Ta₂InLuO₈ in Cm, monoclinic by r²SCAN => density ρ 7.446 g/cm^3, mean distance to the closest neighbouring atom 1.953 Å, unit-cell parameter a 13.25 Å, b 3.920 Å, cell length c 7.002 Å, conventional-cell β 107.0 degrees
Be3Zn2S3Se2 in R3m by PET-OMat-S (machine-learned potential) => V/N 18.0 A^3/atom
In4GaAl3P8 in P-4m2 by PET-OMat-S (machine-learned potential) => V/N 23.5 A^3/atom
Sr2Ir2AlSi in P4mm, -1.5% biaxial strain in the (001) plane by HSE06 => calculated energy band gap 0.00 eV